Ta3MoCo2 (space group Fmm2)
functional: LDA (VWN)
average DOS within approximately ±0.2 eV of the Fermi level: 0.906 states/eV per atom

Mg-Sc-Pt compound Mg3Sc3Pt2 (space group P-62m, hexagonal)
functional: r2SCAN+rVV10
remark: doubtful
average DOS within approximately ±0.2 eV of the Fermi level: 0.672 states/eV per atom

Au-Ag-Al compound Au2AgAl (space group P4/mmm, tetragonal)
functional: HSE06 hybrid DFT
average DOS within approximately ±0.2 eV of the Fermi level: 0.226 states/eV per atom

Li-Mg-Cd compound Li2MgCd (space group Fm-3m, cubic)
functional: HSE12s
average DOS within approximately ±0.2 eV of the Fermi level: 0.331 states/eV per atom
⟨vF⟩: 10.75 10⁵ m/s

Nb-Mn compound Nb2Mn (space group I4/mmm, tetragonal)
functional: mBEEF
average DOS within approximately ±0.2 eV of the Fermi level: 0.516 states/eV per atom
⟨vF⟩: 5.786 10⁵ m/s

A15 niobium-germanium, under uniaxial strain of -1.5% in the [001] direction
functional: HSE06 hybrid DFT
average DOS within approximately ±0.2 eV of the Fermi level: 0.889 states/eV per atom

Si5C3 (space group Amm2, orthorhombic)
functional: HSE06 hybrid DFT
average DOS within approximately ±0.2 eV of the Fermi level: 0.211 states/eV per atom

Hf-Pt-Al compound Hf2PtAl3 (space group Cmmm, orthorhombic), using the Ti2PtAl3 cell parameters
functional: r2SCAN+SOC
average DOS within approximately ±0.2 eV of the Fermi level: 0.461 states/eV per atom